DFT results

[HSE06] CuCdY2 (P4/mmm, No. 123): theoretical E_gap = 0.00 eV
[HISS] Mg3PtSi3Ge2 (P-62m): theoretical E_gap = 0.00 eV
[TM] RbClF6 (R-3m) (remark: doubtful): electron band mass = 2.44 mₑ
[HSE06] V2TiC2 (R-3m, No. 166): DOS near EF (about ±0.2 eV) = 0.216 states/eV per atom
[r2SCAN] Sb3O4I (P4/mmm, No. 123): heat of formation = -1.08 eV/atom
[r2SCAN] Mg7Se2Te5 (R3m): heat of formation = -1.15 eV/atom
[HISS] HfPtAg2 (I4/mmm), on the lattice of HfPtPd2: theoretical E_gap = 0.00 eV
[HSE06+D3(BJ)] Zr3PtS4Se4 (P3m1): theoretical E_gap = 1.05 eV